Relaxed structures from a DFT study of these cases:
- an O vacancy with added 2 H near the interface of amorphous Al2O3 on monolayer WSe2
- an O vacancy near the interface of amorphous Al2O3 on monolayer WSe2

They can include metastable forms and reference structures, such as a clean host or a free molecule. Learned potentials proposed many of the starting structures, and made any amorphous part.

A periodic cell (Al64H10O99Se32W16, charge +4), relaxed in r2SCAN+rVV10:
221
Lattice="13.1978 0 0 0 11.4296 0 0 0 19.3007" pbc="T T T"
Se 4.093 0.988 1.534
Se 4.099 6.658 1.528
Se 2.437 9.548 1.528
Se 5.751 9.548 1.507
Se 0.802 0.975 1.581
Se 7.413 0.994 1.564
Se 10.697 0.986 1.61
Se 2.436 3.824 1.565
Se 5.755 3.826 1.566
Se 9.047 3.843 1.619
Se 0.779 6.678 1.582
Se 7.414 6.671 1.556
Se 10.698 6.705 1.614
Se 9.06 9.556 1.556
Se 12.336 9.558 1.566
Se 12.322 3.871 1.669
W 2.459 0.029 3.208
W 5.738 0.022 3.191
W 9.04 0.016 3.244
W 4.094 2.881 3.227
W 2.459 5.727 3.224
W 5.747 5.735 3.223
W 0.797 8.6 3.215
W 4.106 8.578 3.169
W 7.389 8.596 3.193
W 12.362 0.021 3.251
W 0.812 2.875 3.264
W 7.39 2.888 3.257
W 10.678 2.877 3.295
W 9.047 5.747 3.269
W 12.336 5.766 3.296
W 10.696 8.609 3.254
Se 2.481 9.539 4.829
Se 5.722 9.542 4.837
Se 10.695 0.935 4.933
Se 0.828 0.964 4.902
Se 4.104 0.968 4.879
Se 7.366 0.962 4.887
Se 2.462 3.834 4.914
Se 5.729 3.839 4.906
Se 9.023 3.839 4.948
Se 12.357 3.831 4.944
Se 0.831 6.707 4.89
Se 4.102 6.698 4.873
Se 7.377 6.716 4.889
Se 10.681 6.722 4.947
Se 9.011 9.535 4.88
Se 12.367 9.549 4.903
H 11.517 2.622 7.132
H 1.505 7.087 7.056
H 2.482 10.019 7.085
H 6.454 0.585 7.257
H 9.421 6.306 7.347
H 7.522 8.529 7.294
O 12.633 0.06 7.677
O 7.084 9.271 7.739
O 2.005 10.008 7.93
O 9.845 10.05 7.897
Al 10.797 0.377 8.008
O 1.485 2.03 7.967
O 11.518 2.251 8.032
O 1.418 7.233 8.021
O 9.1 0.942 8.106
O 9.398 5.701 8.098
O 6.802 6.084 8.1
O 6.595 0.305 8.18
O 12.314 8.719 8.232
O 7.155 3.317 8.283
O 4.356 7.45 8.337
Al 0.266 10.075 8.263
Al 8.197 10.723 8.32
O 4.389 1.762 8.422
O 12.17 5.632 8.43
Al 13.148 1.608 8.517
O 4.342 4.505 8.482
Al 5.446 3.147 8.682
Al 5.256 5.995 8.72
Al 12.944 7.114 8.738
Al 5.603 8.758 8.682
Al 7.888 4.951 8.785
O 4.461 10.07 8.947
Al 8.444 2.286 8.995
Al 10.737 4.922 8.986
Al 2.713 1.855 9.105
Al 10.922 9.475 9.144
Al 5.058 0.268 9.153
Al 2.791 7.169 9.152
O 9.507 3.661 9.423
Al 2.644 10.051 9.672
O 11.243 11.145 9.676
O 2.416 5.646 9.97
O 0.762 9.96 9.987
O 2.854 0.343 10.076
O 6.435 8.238 10.131
O 8.122 10.472 10.076
O 13.134 1.611 10.313
Al 3.69 4.406 10.256
O 2.89 8.394 10.427
O 7.817 1.762 10.515
O 2.524 3.014 10.469
O 5.312 3.383 10.499
O 5.007 5.938 10.54
O 0.25 7.241 10.469
O 11.197 8.468 10.54
O 7.646 4.9 10.597
O 10.533 5.507 10.705
O 5.23 0.682 10.814
Al 1.056 5.78 11.12
Al 11.855 0.545 11.198
Al 13.083 9.015 11.236
Al 7.899 9.106 11.211
Al 9.183 4.313 11.314
O 0.036 4.35 11.303
Al 8.568 0.265 11.428
Al 10.497 7.142 11.379
Al 0.977 2.632 11.536
Al 6.319 1.874 11.55
Al 6.066 4.763 11.575
O 8.812 7.547 11.637
Al 5.606 7.657 11.574
O 10.177 0.961 11.69
Al 3.635 0.588 11.758
O 12.108 10.32 12.133
O 10.477 3.459 12.161
Al 11.724 4.715 12.219
Al 2.667 7.944 12.187
O 9.064 10.059 12.288
O 6.567 9.016 12.388
O 7.16 0.588 12.548
O 2.012 6.259 12.521
O 3.586 10.412 12.468
O 1.787 1.089 12.57
O 6.619 3.351 12.626
O 6.426 6.343 12.615
O 1.123 8.787 12.562
O 12.429 1.561 12.727
O 11.56 6.583 12.68
O 4.296 7.652 12.755
O 4.255 1.932 12.85
O 4.474 4.762 12.962
O 1.756 3.514 13.097
O 8.771 5.193 13.066
Al 8.068 6.818 13.075
Al 10.585 10.133 13.186
Al 10.524 1.898 13.265
Al 0.385 0.669 13.717
O 8.724 2.323 13.762
Al 2.679 5.053 13.794
Al 2.763 2.015 13.927
Al 5.232 3.215 13.898
O 12.199 4.335 13.854
Al 5.051 6.359 13.884
Al 6.919 9.501 14.018
O 10.533 0.145 14.141
Al 8.089 3.921 14.118
Al 7.576 1.049 14.189
Al 3.777 10.359 14.174
Al 0.994 9.042 14.293
Al 11.681 7.128 14.359
O 7.85 7.956 14.406
O 10.796 8.727 14.355
Al 0.472 3.656 14.45
O 0.348 10.625 14.727
O 6.5 4.416 14.845
O 7.772 10.823 14.783
O 3.213 0.485 14.917
O 6.131 1.846 14.919
O 0.91 1.964 14.922
O 3.638 3.308 14.945
O 3.583 6.161 14.866
O 2.676 9.117 14.892
O 5.342 9.875 14.865
O 10.943 2.368 15.015
O 0.059 7.71 14.993
O 1.385 5.012 15.081
Al 11.162 4.09 15.348
O 10.963 5.951 15.464
O 5.821 6.946 15.539
Al 10.524 0.733 15.813
O 9.206 4.187 15.755
O 8.737 1.249 16.242
Al 7.505 7.608 16.185
Al 10.426 9.032 16.162
O 12.747 3.697 16.264
Al 4.329 6.487 16.403
Al 8.079 10.923 16.546
O 12.15 0.608 16.566
Al 6.511 4.753 16.59
O 9.342 7.74 16.591
Al 5.579 10.121 16.644
Al 0.075 10.647 16.617
O 9.789 10.561 16.615
Al 3.096 0.571 16.701
Al 5.981 1.774 16.689
Al 0.218 1.948 16.747
Al 3.551 3.533 16.735
Al 9.568 5.966 16.698
Al 2.867 9.015 16.718
Al 0.832 4.895 16.762
Al 0.052 7.88 16.833
O 7.078 9.218 16.841
Al 8.792 2.843 16.941
O 12.019 9.154 16.884
O 4.757 4.847 17.047
O 7.724 5.967 16.961
O 6.466 0.158 17.14
O 1.39 0.556 17.118
O 4.239 1.916 17.146
O 1.195 9.237 17.087
O 3.884 10.437 17.101
O 7.025 3.14 17.244
O 1.931 3.632 17.338
O 3.674 7.689 17.375
O 0.258 6.331 17.501
O 10.107 2.805 18.07
O 10.436 5.365 18.09
H 11.333 5.707 18.203
H 11.667 2.328 18.348
H 10.317 3.749 18.305
O 12.669 2.221 18.437
H 12.972 2.949 19.004

A periodic cell (Al64H10O99Se32W16, charge +4), relaxed in r2SCAN+rVV10:
221
Lattice="13.1978 0 0 0 11.4296 0 0 0 19.3007" pbc="T T T"
Se 1.077 0.814 1.531
Se 4.373 0.813 1.498
Se 7.676 0.822 1.515
Se 2.714 3.653 1.536
Se 6.031 3.651 1.536
Se 4.376 6.482 1.488
Se 7.696 6.494 1.52
Se 2.713 9.374 1.49
Se 6.03 9.371 1.476
Se 9.336 9.361 1.513
Se 12.62 9.375 1.53
Se 10.967 0.823 1.594
Se 9.316 3.69 1.596
Se 12.605 3.723 1.635
Se 1.064 6.506 1.554
Se 10.981 6.531 1.596
W 4.38 8.397 3.13
W 1.079 2.707 3.23
W 4.37 2.702 3.194
W 7.672 2.707 3.227
W 2.743 5.557 3.198
W 6.025 5.565 3.187
W 1.081 8.425 3.186
W 7.669 8.408 3.162
W 10.977 8.435 3.226
W 9.274 11.247 3.188
W 2.734 11.289 3.168
W 6.018 11.281 3.161
W 12.667 11.263 3.205
W 10.956 2.757 3.26
W 9.319 5.584 3.25
W 12.623 5.6 3.276
Se 4.379 0.792 4.846
Se 10.942 0.767 4.796
Se 4.389 6.522 4.843
Se 2.767 9.368 4.793
Se 5.993 9.36 4.79
Se 1.109 0.796 4.869
Se 7.644 0.783 4.865
Se 2.739 3.657 4.881
Se 6.003 3.667 4.868
Se 9.292 3.679 4.928
Se 12.64 3.672 4.925
Se 1.121 6.534 4.874
Se 7.644 6.536 4.87
Se 10.962 6.55 4.928
Se 9.285 9.348 4.854
Se 12.655 9.371 4.878
H 2.328 10.127 6.885
H 1.161 7.208 7.059
Al 10.915 0.401 7.17
H 7.287 8.714 7.339
O 1.856 10.09 7.735
O 12.549 11.384 7.65
O 6.866 9.473 7.778
O 9.64 10.734 7.804
O 1.31 2.044 7.9
O 11.26 1.985 7.887
O 6.499 6.221 8.025
O 1.017 7.498 7.993
O 3.979 7.639 8.116
Al 0.122 9.889 8.138
O 11.931 8.748 8.222
H 10.556 2.597 8.297
O 6.868 3.564 8.332
O 11.869 5.603 8.297
O 9.119 5.957 8.329
O 6.974 0.837 8.383
O 4.267 1.989 8.372
Al 7.926 10.788 8.422
Al 12.973 1.601 8.457
O 4.096 4.835 8.546
Al 5.204 8.959 8.483
H 9.162 6.895 8.598
O 4.379 10.474 8.638
Al 5.157 3.47 8.71
Al 12.565 7.095 8.703
Al 7.586 5.171 8.785
O 9.458 3.419 8.927
Al 5.058 6.393 8.883
Al 5.198 0.586 8.975
Al 10.445 4.961 8.987
Al 10.564 9.599 8.969
Al 2.558 2.025 9.053
Al 7.943 2.405 9.085
Al 2.49 7.42 9.054
Al 2.518 10.316 9.406
O 5.824 8.06 9.802
O 9.703 8.377 9.824
O 0.645 9.936 9.821
O 2.105 5.959 9.934
O 11.191 11.001 9.905
O 2.619 0.511 10.031
O 8.242 10.584 10.136
O 12.997 1.811 10.209
O 2.846 8.725 10.235
Al 3.408 4.705 10.259
H 10.347 11.29 10.306
O 2.346 3.223 10.387
O 5.126 3.499 10.521
O 12.831 7.254 10.459
O 7.571 4.944 10.604
O 5.087 0.736 10.701
O 7.697 1.886 10.705
O 10.4 5.535 10.7
O 4.775 5.994 10.653
Al 0.797 6.017 11.198
Al 8.443 9.031 11.151
Al 11.925 0.844 11.26
O 13.127 4.452 11.301
Al 10.747 7.345 11.338
Al 13.075 9.437 11.382
Al 8.421 0.387 11.547
Al 0.858 2.828 11.531
Al 5.622 7.703 11.484
Al 9.044 4.637 11.577
Al 5.866 4.787 11.642
Al 3.469 0.673 11.661
O 10.146 0.997 11.655
Al 6.034 1.912 11.664
O 9.038 7.508 11.944
O 11.405 8.969 11.875
Al 2.886 8.707 12.041
O 6.801 8.956 12.025
O 12.796 11.011 12.145
O 10.29 3.537 12.198
Al 11.645 4.696 12.262
O 3.498 10.419 12.391
O 1.813 1.156 12.507
O 1.854 6.27 12.528
O 1.175 8.876 12.493
O 8.952 10.167 12.475
O 6.945 0.528 12.61
O 6.361 6.407 12.594
O 4.287 7.844 12.649
O 12.454 1.933 12.686
O 6.509 3.388 12.669
O 11.54 6.454 12.711
O 4.279 1.939 12.78
O 4.426 4.846 13.034
O 1.718 3.548 13.089
O 8.619 5.235 13.239
Al 7.988 6.891 13.16
Al 10.574 9.942 13.228
Al 10.464 1.959 13.27
Al 0.295 0.585 13.509
Al 7.112 9.695 13.664
O 8.634 2.274 13.766
Al 2.513 5.189 13.758
Al 4.906 6.527 13.823
Al 2.706 2.052 13.887
O 12.124 4.304 13.902
O 10.707 0.086 14.044
Al 5.175 3.308 13.977
Al 3.812 10.428 14.139
Al 7.441 1.068 14.226
Al 8.028 3.886 14.223
Al 1.03 8.977 14.26
Al 0.415 3.597 14.42
Al 11.658 7.054 14.359
O 7.763 8.112 14.378
O 10.766 8.646 14.469
O 5.446 9.982 14.621
O 0.376 10.572 14.682
O 3.228 0.524 14.843
O 3.462 6.268 14.841
O 2.741 9.132 14.799
O 7.807 10.884 14.786
O 0.865 1.903 14.856
O 6.459 4.37 14.933
O 6.05 1.869 14.97
O 10.868 2.334 15.012
O 3.601 3.27 14.963
O 0.061 7.664 14.955
O 1.317 4.954 15.103
Al 11.128 4.054 15.396
O 10.923 5.916 15.521
O 5.739 7.006 15.46
Al 10.529 0.66 15.753
O 9.155 4.144 15.804
Al 7.428 7.666 16.123
Al 10.428 8.964 16.226
O 8.775 1.221 16.309
O 12.704 3.619 16.294
Al 4.288 6.48 16.363
Al 5.628 10.166 16.428
O 12.142 0.538 16.521
Al 0.09 10.591 16.53
Al 8.094 10.915 16.549
Al 3.096 0.561 16.627
O 9.267 7.729 16.599
Al 2.904 8.988 16.634
O 9.8 10.521 16.576
Al 5.947 1.783 16.742
Al 0.194 1.86 16.669
Al 3.504 3.52 16.738
Al 6.479 4.719 16.655
Al 9.488 5.965 16.706
Al 0.779 4.838 16.777
Al 0.068 7.83 16.797
O 7.056 9.25 16.834
O 7.635 5.999 16.923
O 12.035 9.096 16.92
O 3.932 10.421 16.926
Al 8.802 2.802 17.007
O 4.714 4.846 17.034
O 1.226 9.187 16.986
O 6.462 0.168 17.1
O 1.4 0.502 17.057
O 4.202 1.904 17.172
O 7.022 3.117 17.321
O 1.91 3.629 17.382
O 3.647 7.665 17.369
O 0.219 6.29 17.503
O 10.161 2.809 18.087
O 10.323 5.39 18.136
H 11.227 5.727 18.207
H 10.339 3.759 18.317
O 12.727 2.092 18.416
H 11.736 2.267 18.35
H 13.1 2.824 18.931

A periodic cell (Al64H10O99Se32W16, charge +4), relaxed in r2SCAN+rVV10:
221
Lattice="13.1978 0 0 0 11.4296 0 0 0 19.3007" pbc="T T T"
Se 4.336 1.077 1.524
Se 7.655 1.077 1.548
Se 2.677 3.918 1.541
Se 5.996 3.921 1.542
Se 4.346 6.761 1.501
Se 7.658 6.78 1.539
Se 2.676 9.65 1.519
Se 6 9.645 1.508
Se 1.036 1.067 1.576
Se 10.93 1.075 1.646
Se 9.285 3.944 1.594
Se 12.574 3.965 1.617
Se 1.029 6.789 1.557
Se 10.936 6.811 1.592
Se 9.3 9.653 1.566
Se 12.576 9.665 1.571
W 2.7 0.127 3.205
W 5.984 0.124 3.188
W 1.045 2.977 3.244
W 4.335 2.975 3.205
W 7.633 2.973 3.232
W 2.709 5.825 3.196
W 5.991 5.835 3.197
W 9.283 5.846 3.249
W 1.042 8.702 3.21
W 4.344 8.672 3.156
W 7.636 8.686 3.201
W 9.248 0.103 3.257
W 12.62 0.113 3.266
W 10.928 3.017 3.273
W 12.583 5.856 3.257
W 10.939 8.707 3.257
Se 4.35 6.787 4.85
Se 2.727 9.635 4.83
Se 5.956 9.64 4.821
Se 1.079 1.075 4.907
Se 4.346 1.072 4.869
Se 7.595 1.072 4.899
Se 10.912 1.079 4.899
Se 2.705 3.934 4.89
Se 5.97 3.938 4.877
Se 9.255 3.938 4.918
Se 12.608 3.95 4.927
Se 1.077 6.791 4.855
Se 7.612 6.798 4.884
Se 10.931 6.802 4.926
Se 9.255 9.62 4.908
Se 12.616 9.636 4.917
H 1.175 7.246 7.005
H 2.191 10.236 6.989
H 9.448 6.031 7.304
Al 10.843 1.041 7.379
H 7.298 8.527 7.643
O 6.819 9.372 7.757
O 1.743 10.167 7.849
O 12.36 0.224 7.888
O 9.325 5.286 7.902
O 9.6 11.279 7.927
O 1.355 2.104 7.977
O 1.08 7.426 7.971
O 11.402 2.617 8.067
O 6.725 6.139 8.104
O 4.086 7.503 8.143
O 6.93 3.385 8.271
O 11.955 5.609 8.29
O 11.92 8.858 8.286
Al 0.023 10.153 8.318
O 6.945 0.682 8.424
O 4.287 1.871 8.388
O 4.238 4.736 8.494
Al 5.218 8.869 8.52
Al 12.988 1.882 8.566
Al 7.938 10.591 8.571
Al 5.234 3.333 8.661
Al 7.774 4.946 8.744
Al 12.617 7.124 8.681
O 4.329 10.337 8.711
Al 10.715 4.458 8.759
Al 10.523 9.881 8.762
Al 5.218 6.27 8.868
Al 5.182 0.455 8.975
Al 2.548 7.234 8.991
Al 2.605 1.91 9.104
Al 7.905 2.211 9.137
O 9.033 9.192 9.32
O 9.278 3.409 9.433
Al 2.493 10.164 9.547
O 2.193 5.748 9.857
O 5.91 8.043 9.864
O 0.643 9.977 9.959
O 2.673 0.408 10.077
O 11.172 10.872 10.084
Al 3.533 4.554 10.213
O 13.059 1.723 10.322
O 2.755 8.475 10.273
O 2.426 3.107 10.438
O 13.062 7.207 10.417
O 7.495 10.64 10.391
O 5.158 3.408 10.49
O 7.55 4.904 10.562
O 10.519 5.414 10.591
O 4.815 5.919 10.627
O 5.17 0.583 10.728
H 6.594 10.917 10.702
O 7.67 1.823 10.785
H 10.553 10.546 10.777
Al 0.878 5.858 11.069
Al 8.286 9.068 11.078
Al 9.14 4.305 11.224
Al 11.887 0.763 11.293
O 0.003 4.347 11.326
Al 10.721 7.072 11.4
Al 13.045 9.226 11.368
Al 5.598 7.639 11.515
Al 0.948 2.697 11.574
Al 5.962 4.721 11.566
O 8.979 7.48 11.613
O 11.355 8.714 11.643
Al 8.487 0.445 11.7
Al 3.507 0.522 11.703
O 10.168 1.049 11.688
Al 6.038 1.814 11.732
Al 2.672 8.007 12.065
O 9.227 10.186 12.115
O 10.374 3.444 12.185
O 6.785 8.885 12.159
Al 11.683 4.591 12.254
O 12.51 10.76 12.32
O 1.982 6.286 12.41
O 3.53 10.334 12.404
O 1.778 1.053 12.536
O 6.375 6.317 12.567
O 1.125 8.772 12.552
O 6.977 0.501 12.706
O 6.518 3.337 12.663
O 4.288 7.714 12.702
O 4.289 1.848 12.774
O 12.455 1.779 12.756
O 11.559 6.334 12.753
O 4.412 4.753 13.027
O 8.686 5.139 13.016
Al 8.053 6.782 12.963
O 1.759 3.478 13.099
Al 10.767 9.95 13.085
Al 10.501 1.918 13.297
Al 0.269 0.487 13.567
O 8.66 2.22 13.713
Al 2.592 5.084 13.744
Al 4.977 6.382 13.838
Al 6.931 9.449 13.849
Al 2.724 1.932 13.917
O 12.153 4.182 13.894
Al 5.193 3.227 13.976
Al 8.013 3.852 14.024
O 10.618 0.022 14.065
Al 3.764 10.28 14.116
Al 7.539 0.979 14.336
O 7.82 7.905 14.318
Al 1.018 8.936 14.306
Al 0.451 3.526 14.44
Al 11.692 7.002 14.373
O 10.839 8.628 14.368
O 5.364 9.806 14.734
O 0.376 10.517 14.747
O 7.808 10.687 14.731
O 3.499 6.18 14.839
O 3.235 0.406 14.87
O 0.896 1.835 14.886
O 6.488 4.332 14.876
O 2.7 9.036 14.877
O 6.075 1.797 14.969
O 3.62 3.181 14.963
O 0.08 7.599 14.99
O 10.863 2.264 15.066
O 1.334 4.928 15.058
Al 11.147 3.994 15.385
O 10.986 5.854 15.523
O 5.776 6.909 15.463
O 9.178 4.112 15.727
Al 10.521 0.582 15.752
O 8.66 1.132 16.124
Al 7.473 7.527 16.09
Al 10.432 8.931 16.141
O 12.743 3.57 16.281
Al 4.316 6.411 16.364
O 12.132 0.479 16.546
O 9.311 7.653 16.524
Al 5.572 10.023 16.534
Al 8.06 10.765 16.505
Al 6.516 4.644 16.609
Al 0.082 10.534 16.593
O 9.782 10.469 16.596
Al 3.088 0.48 16.654
Al 5.952 1.682 16.731
Al 0.188 1.809 16.694
Al 3.541 3.446 16.74
Al 9.528 5.879 16.681
Al 2.874 8.918 16.7
Al 0.816 4.8 16.753
Al 0.05 7.772 16.832
O 7.057 9.119 16.795
Al 8.782 2.727 16.858
O 7.678 5.909 16.931
O 12.015 9.043 16.894
O 4.751 4.771 17.013
O 3.895 10.347 17.03
O 6.455 0.047 17.088
O 1.389 0.452 17.099
O 1.202 9.124 17.081
O 4.212 1.821 17.176
O 7.028 3.034 17.267
O 1.946 3.598 17.362
O 3.699 7.61 17.372
O 0.245 6.228 17.513
O 10.069 2.663 18.021
O 10.347 5.271 18.109
H 11.252 5.595 18.212
H 11.672 2.189 18.326
H 10.255 3.602 18.283
O 12.669 2.084 18.425
H 12.973 2.854 18.934

A periodic cell (Al64H10O99Se32W16, charge +2), relaxed in r2SCAN+rVV10:
221
Lattice="13.1978 0 0 0 11.4296 0 0 0 19.3007" pbc="T T T"
Se 3.862 0.978 1.542
Se 5.521 3.825 1.546
Se 3.868 6.669 1.519
Se 7.178 6.681 1.533
Se 2.214 9.548 1.532
Se 5.52 9.55 1.513
Se 8.83 9.557 1.541
Se 0.589 0.954 1.593
Se 7.178 0.987 1.553
Se 10.476 0.98 1.574
Se 2.213 3.826 1.551
Se 8.816 3.844 1.571
Se 12.107 3.863 1.614
Se 0.558 6.693 1.56
Se 10.469 6.715 1.579
Se 12.115 9.562 1.557
W 2.238 0.012 3.226
W 5.512 0.021 3.196
W 8.821 0.021 3.223
W 12.123 0.023 3.243
W 0.585 2.88 3.242
W 3.868 2.881 3.22
W 7.167 2.893 3.228
W 10.454 2.882 3.245
W 2.227 5.732 3.207
W 5.52 5.736 3.203
W 8.818 5.748 3.23
W 0.571 8.602 3.214
W 3.874 8.579 3.176
W 7.165 8.595 3.187
W 10.469 8.611 3.232
W 12.112 5.764 3.25
Se 5.505 9.537 4.844
Se 0.589 0.969 4.892
Se 3.881 0.974 4.885
Se 7.155 0.973 4.873
Se 10.459 0.972 4.903
Se 2.231 3.841 4.897
Se 5.513 3.842 4.888
Se 8.806 3.844 4.905
Se 12.12 3.84 4.898
Se 0.589 6.697 4.88
Se 3.874 6.688 4.86
Se 7.156 6.706 4.871
Se 10.457 6.715 4.905
Se 2.248 9.518 4.86
Se 8.793 9.54 4.869
Se 12.128 9.551 4.899
H 1.462 7.624 7.022
H 1.7 11.13 7.069
H 6.538 0.494 7.218
H 9.504 6.233 7.352
O 12.23 0.711 7.767
H 12.591 4.268 7.779
H 7.253 8.068 7.799
O 6.9 8.992 7.769
O 1.439 10.611 7.839
O 1.487 2.206 7.921
O 9.466 5.474 7.941
O 9.59 10.419 7.902
O 1.36 7.666 7.987
O 6.601 0.174 8.141
Al 10.463 0.589 8.228
O 6.882 6.092 8.189
O 4.2 7.357 8.153
O 7.259 3.271 8.327
O 12.069 3.611 8.283
O 12.035 6.115 8.306
O 12.122 9.036 8.329
O 4.426 1.857 8.382
Al 7.892 10.359 8.431
Al 13.074 2.139 8.476
Al 5.223 8.776 8.523
O 4.469 4.596 8.553
O 4.218 10.202 8.558
Al 12.959 10.642 8.607
Al 5.536 3.214 8.735
Al 12.904 7.482 8.721
Al 7.984 4.916 8.821
Al 10.896 4.944 8.937
Al 5.356 6.181 8.928
Al 4.953 0.303 9.062
Al 2.723 1.993 9.058
Al 8.639 2.286 9.066
Al 2.703 7.272 9.081
Al 10.591 9.49 9.096
Al 2.422 10.237 9.357
O 9.536 3.743 9.546
O 11.347 11.033 9.704
O 2.333 5.76 9.855
O 5.891 7.991 9.906
O 9.748 8.263 9.921
O 2.874 0.425 9.973
O 0.725 10.111 10.029
O 8.109 10.383 10.148
O 13.151 1.735 10.218
Al 3.641 4.538 10.211
O 2.888 8.638 10.228
O 2.542 3.11 10.441
O 0.214 7.419 10.446
O 7.845 1.654 10.49
O 5.419 3.269 10.536
O 5.226 0.545 10.749
O 7.666 4.944 10.651
O 10.666 5.576 10.672
O 4.944 5.801 10.67
Al 1.048 5.945 11.129
Al 11.975 0.715 11.185
Al 8.524 8.954 11.223
O 0.101 4.424 11.262
Al 9.283 4.452 11.312
Al 10.711 7.274 11.347
Al 8.617 0.236 11.439
Al 0.039 9.198 11.399
Al 6.302 1.795 11.495
O 10.271 0.996 11.63
Al 0.944 2.734 11.552
Al 6.085 4.673 11.622
Al 5.779 7.635 11.578
Al 3.61 0.554 11.702
O 11.541 8.811 11.715
O 9.097 7.448 12.038
Al 3.016 8.594 12.038
O 10.512 3.491 12.175
Al 11.804 4.708 12.224
O 6.906 8.906 12.159
O 9.261 10.136 12.334
O 12.655 10.813 12.265
O 3.65 10.296 12.436
O 7.15 0.486 12.52
O 1.902 0.969 12.523
O 2.066 6.19 12.489
O 12.617 1.833 12.64
O 1.339 8.839 12.578
O 6.682 3.246 12.662
O 6.483 6.304 12.652
O 11.708 6.452 12.683
O 4.408 7.726 12.686
O 4.327 1.83 12.817
O 4.56 4.702 13.035
O 1.828 3.428 13.08
O 8.789 5.078 13.133
Al 10.902 9.984 13.072
Al 10.611 1.913 13.231
Al 8.131 6.701 13.214
Al 0.349 0.479 13.51
Al 2.668 5.071 13.726
O 8.798 2.182 13.77
Al 5.047 6.367 13.846
Al 7.133 9.492 13.828
Al 2.783 1.921 13.904
Al 5.264 3.139 13.917
O 12.282 4.27 13.861
O 10.845 0.07 14.042
Al 8.079 3.764 14.043
Al 7.587 0.964 14.136
Al 3.92 10.325 14.186
Al 11.822 7.037 14.322
Al 1.179 8.928 14.322
Al 0.532 3.517 14.413
O 7.879 7.946 14.433
O 10.982 8.657 14.383
O 5.532 9.856 14.73
O 0.501 10.511 14.731
O 7.914 10.781 14.75
O 3.599 6.147 14.848
O 3.338 0.412 14.898
O 0.974 1.82 14.864
O 6.195 1.75 14.924
O 6.582 4.283 14.88
O 2.869 9.052 14.893
O 11.026 2.298 14.989
O 3.712 3.153 14.96
O 0.22 7.6 14.982
O 1.461 4.874 15.067
Al 11.248 4.029 15.331
O 11.087 5.897 15.481
O 5.871 6.877 15.514
Al 10.662 0.623 15.73
O 9.338 4.12 15.803
Al 10.565 8.915 16.132
Al 7.573 7.564 16.181
O 8.923 1.164 16.309
O 12.832 3.584 16.254
Al 4.396 6.389 16.378
Al 5.738 10.082 16.533
O 9.928 10.456 16.529
Al 8.232 10.865 16.516
O 12.255 0.498 16.555
Al 6.613 4.665 16.594
O 9.425 7.663 16.564
Al 0.196 10.543 16.568
Al 3.212 0.49 16.678
Al 6.092 1.713 16.696
Al 0.306 1.828 16.686
Al 3.638 3.433 16.721
Al 0.921 4.78 16.738
Al 9.658 5.89 16.678
Al 3.014 8.924 16.716
Al 0.183 7.772 16.813
O 7.795 5.911 16.948
O 12.147 9.037 16.903
O 7.186 9.166 16.856
Al 8.939 2.771 16.963
O 4.844 4.754 17.025
O 4.045 10.353 17.035
O 6.605 0.1 17.098
O 1.51 0.465 17.106
O 1.333 9.136 17.055
O 4.35 1.826 17.17
O 7.15 3.058 17.262
O 2.035 3.552 17.352
O 3.766 7.577 17.393
O 0.38 6.224 17.494
O 10.221 2.798 18.139
O 10.513 5.366 18.12
H 11.425 5.682 18.183
H 11.77 2.319 18.321
H 10.412 3.754 18.342
O 12.772 2.156 18.403
H 13.129 2.893 18.919
